Zr4CN3 (Pm-3m, no. 221), (100) surface plane | DFT (r2SCAN) | surface energy γ: 1.58 J/m2
Li5Ag4GeSb2 (P3m1, no. 156), (11-20) surface plane | DFT (r2SCAN) | surface energy γ: 0.63 J/m2
BaSrBiI (R3m, no. 160) | r²SCAN+rVV10 | mass density: 5.40 g/cc | formation energy ΔE_cp relative to the most competing phases: 11 meV per atom | energy of cohesion: 3.56 eV/atom
Na14Cu7Ti5Sn2O28 (C2/m, no. 12) | r²SCAN+U | E_f: -2.02 eV/atom